First-principles data

crystal  system  method  remark  result
reaction Al(CH3)2Cl* + TiF4* → Al(CH3)2ClF* + TiF3* on the Al-terminated Al3Ti(110) surface  -  harmonic transition-state theory on RPBE//rev-vdW-DF2  an adsorbate has partly split; only an estimate, as no saddle converged  log10 of the forward rate constant in s⁻¹ at 200 °C, per site at unit coverages 0.4; log10 of the forward rate constant in s⁻¹ at 300 °C, per site at unit coverages 2.4; log10 of the forward rate constant in s⁻¹ at 400 °C, per site at unit coverages 3.8
the aqueous cleavage of the Si-C bond of Si(OH)3-C≡CH (a cluster model of a low-k film, as made or after a plasma) by F⁻  3 further explicit waters, etchant at 1 mol/L, associative path  r²SCAN-D4/SMD//B3LYP-D4  this method missed its lab check  Gibbs energy ΔG of the post-reactive complex relative to the reactants at infinite separation (25 °C) -34.7 kJ/mol